Formula & Case & Theory & Remark & Distance from S to the nearest host atom [Å] & Coordination number of S \\
\hline
added sulfur atom in amorphous Ru₅₀Ta₅₀ & lowest-energy site, averaged over cells & r²SCAN & a learned potential made the glass & 2.32 & 7.7 \\